{"compound": "amorphous InGaZnO4 of low density (4.75 g/cm³)", "system": "O atom (bonded to 1 In and 2 Ga; 3.90 Å from the defect) at an O vacancy (charge +2; the missing O was bonded to 1 In and 1 Ga; nearest metals In at 2.4 Å, Ga at 2.5 Å, In at 3.0 Å, Ga at 3.3 Å and Zn at 3.3 Å)", "method": "r²SCAN", "remark": "such values missed their lab check; a learned potential made the glass; includes a lasting rearrangement of the glass", "quadrupole coupling C_Q of ¹⁷O [MHz]": 5.44, "field-gradient asymmetry η": 0.34}